r2SCAN+rVV10 gives GaSeCl (Pnnm) a computed Eg of 3.11 eV.
revTPSS predicts that TaNbC (P3m1) has a mass density of 11.47 g/cm^3 and a density of states at the Fermi energy of 0.23 per eV per atom.
r2SCAN+rVV10 predicts that the (001) surface of Mn2Te3O8 (C2/c) has a surface energy per unit area of 0.55 J m⁻².
HSE06 hybrid DFT gives BaZnF4 (Cmc21) a computed smallest valence-to-conduction band separation at the same k-point of 7.16 eV.